Computed values

r2SCAN, quasi-harmonic to first order run on alpha-Zn₂SiO₄ finished: αV/3 at 300 K (r2SCAN) = 0.5 ppm/°C, mean linear CTE (300–1000 K, r2SCAN) = 1.9 ppm/°C, Grüneisen γ (300 K, r²SCAN) = 0.09, r2SCAN thermal pressure coefficient at 300 K = 0.21 MPa/K [observed: linear thermal expansion coefficient = 2.95 10⁻⁶/K (298 to 773 K), Grüneisen parameter = 0.52 (willemite, high-temperature limit, thermal expansion)]
r2SCAN+rVV10 run on Cs2(NO3)Br (Pnma), (021) surface finished: surface energy per unit area = 0.3 J/m^2
HSE06+D3 run on TiO₂ (R3̄) finished: net spin moment = 0.0 μ_B/atom
HSE06, intrinsic part, bands filled at 300 K run on Ba4Pt11In (R-3m) finished: HSE06 SHC = 724 ħ/e S/cm, collinear spin Hall conductivity from HSE06 with spins parallel to the spin current = 1234 ħ/e S/cm
Boltzmann equation in r2SCAN+U run on Co4Nb2O9 (P-3c1) (remark: without scattering by spins) finished: lattice thermal conductivity anisotropy κ_max/κ_min at 300 K (r2SCAN+U, BTE) = 1.03, r2SCAN+U BTE phonon thermal conductivity κph in the direction of poorest heat conduction at 300 K = 4.35 W/m-K, isotropically averaged lattice contribution to the thermal conductivity at 300 K (DFT+U, r2SCAN functional) = 4.44 W/m-K
r²SCAN run on Mo5C2 (C2/c) finished: K0 = 298 GPa
r2SCANh run on NaAu₃Ga₄S₈ (P2) finished: volume = 22 Å³/atom
r²SCAN run on Mg2Rh2B (Cmmm) finished: mass per unit volume = 6.19 g cm⁻³, signed distance to the hull of all other phases (positive above) = -14 meV per atom, cohesive energy (E_coh) = 4.65 eV atom⁻¹, DOS at the Fermi level = 0.19 per eV per atom
r2SCAN+rVV10 run on Cs2MgTe2 (Cmc21) finished: net spin moment = 0.0 μ_B/atom
r2SCAN+U run on Cs₄FeWO₈ (P2₁/m) finished: K0 = 24 GPa
r2SCAN+U run on Bi₂FeScO₆ (P2₁) finished: shear modulus = 54 GPa, elastic modulus = 136 GPa
r²SCAN run on YZr₃Mn₄Fe₁₆ (P4̄3m) finished: shear modulus = 52 GPa, elastic modulus = 137 GPa